Calculated properties

According to r²SCAN+rVV10, LiYSe$_{2}$ (space group R-3m, rhombohedral) has a density of 4.61 g/cm³, an energy above competing phases of -61 meV/atom and a cohesive energy of 4.81 eV/atom.

According to r2SCAN, NaLuRhH$_{6}$ (space group F-43m, cubic) has a density of 6.24 g/cm³, an energy above competing phases of 22 meV/atom, a cohesive energy of 3.25 eV/atom and a states at Fermi level of 0.15 per eV per atom.